[PBEsol] orthorhombic SnTe5Tl2 (space group Fmmm), Bi_Te (site 2 of 4), 1 in 20: computed ε(lowest unoccupied) − ε(highest occupied) = 0.000 eV
[PBEsol] monoclinic CdCu2GeSe2Te2 (space group C2), Si_Ge, 1 in 4: computed ε(lowest unoccupied) − ε(highest occupied) = 0.000 eV